Computed values

Hf2Zr3C5 (space group R-3m, No. 166) (+0.5% (10-10) biaxial strain) was studied in PET-OMat-S (machine-learned potential), where its energy relative to the unstrained cell equals 0.995 meV/atom and its mean in-plane stress, positive in tension equals 2.422 GPa.

Within r2SCAN+rVV10, WBiI (space group P-6m2, No. 187) is found to have a density of states at the Fermi level of 0.949 states/eV per atom.

Within LDA, Al2Cu (space group P-3m1, No. 164) (biaxially strained by +2% in the (0001) plane, cell otherwise fixed) (remark: without LO-TO splitting) is found to have a top optical phonon of 333 cm⁻¹.

Within PBEsol, Sn (space group Ia-3, No. 206) (remark: doubtful: it includes the strain energy of another functional's geometry) is found to have an energy relative to the P63/mmc structure of 54.75 meV/atom.